r2SCAN run on tetragonal strontium lanthanum germanide SrLa3Ge8 (No. 115) finished: dNN(Ge–Ge) = 2.46 Å, shortest La–Ge distance = 3.31 Å, shortest Sr–Ge distance = 3.38 Å
r2SCAN run on Ba7Cl2F12 (P-6) finished: hole eff. mass (c direction) = 2.9 m₀
r2SCAN run on triclinic strontium lead platinum oxide Sr4PbPt4O11 (No. 2) finished: electron DOS mass mde = 0.74 m₀, conduction-band effective DOS at 300 K = 1.6e+19 per cm³, energy distance from the lowest conduction band to the next = 0.38 eV, effective mass (holes) = 14 m₀, DOS effective mass m*_DOS (holes) = 16 m₀, valence band effective density of states Nv at 300 K = 1.6e+21 per cm³
r2SCAN run on tetragonal Mn-Rh-Cu compound MnRh2Cu (No. 123) finished: magnetisation μ0M = 0.91 T, spin polarization at the Fermi level = -12 %